ZrTiNO (#160) was studied in DFT (LDA) (remark: doubtful: it includes the strain energy of another functional's geometry), where its formation energy equals -2.5 eV/atom.
A (100) slab of Fe<sub>6</sub>AlAsN<sub>2</sub> (#121) (5.2 Å thick film) was studied in PET-OMat-S (machine-learned potential), where its surface energy equals 1.6 J/m2.
Within HSE06@PBE, a (11-20) slab of ZnSiN<sub>2</sub> (#160) (4.5 Å thick film) is found to have an ionization potential of 6.5 eV.
Within DFT (LDA), neutral Ge on the Si site in SiGe (#44) (32-atom supercell) is found to have a calculated gap between filled and empty levels of 0.000 eV.
Sn2GeSi7 (Cm) was studied in DFT (PBE), where its formation energy equals 0.1 eV/atom.
A neutral vacant Se site (site 6 of 6) in Ga<sub>5</sub>Al<sub>3</sub>Se<sub>6</sub>S<sub>2</sub> (#156) (48-atom supercell) was studied in DFT (LDA), where its calculated widest gap near the Fermi level equals 0.516 eV and its calculated gap between filled and empty levels equals 0.516 eV.
Within DFT (r2SCAN), a (100) film of HfZrSi2 (about 11 Å thick (on the ordered crystal's own axes), with Nb for the outermost Zr) is found to have a work function of 4.0 eV.
A (10-10) slab of hcp Y (15.6 Å thick film) was studied in DFT (LDA), where its work function equals 3.4 eV. Experiment gives Y (P63/mmc) a work function of 3.23 eV.
A N substitutional on O (site 4 of 5) in SiO<sub>2</sub> (#5) (1 out of 16) was studied in LAK, where its net spin moment of the cell equals 1 μB and its largest spin moment on one atom equals 0.595 μB.
Within DFT (PBEsol), Sr<sub>2</sub>HfSnO<sub>6</sub> (#53) is found to have a volume of 13 Å³/atom.
B on a lattice site (site 2 of 2) in C (#166) (1 out of 64) was studied in rVV10 (remark: doubtful), where its substitution energy equals 0.9 eV.
A neutral vacant W site (site 1 of 2) in γ-WO<sub>3</sub> (32-atom supercell) was studied in DFT (PBEsol), where its mean outward shift of the defect site's first shell of neighbours equals -0.348 Å and its largest shift of a host atom equals 1.803 Å.
Within GFN1-xTB (tight binding), AlB<sub>4</sub>N<sub>5</sub> (#160) (remark: doubtful) is found to have a calculated widest gap near the Fermi level of 1.305 eV.
Within DFT (PBEsol), a (001) slab of Au (#139) (5.7 Å thick film) is found to have a surface energy of 1.4 J/m2. In experiments on Au (fcc, Fm-3m), the mean surface energy is 1.4 J/m² (solid surface tension).
Within rev-vdW-DF2, ScSb3Se2Te4 (Pm) is found to have an electron effective mass of 0.24 m_e.
A (010) slab of monoclinic KO<sub>3</sub>Cl (#11) (11.2 Å thick film) was studied in r2SCAN+rVV10, where its electron affinity equals 1.3 eV.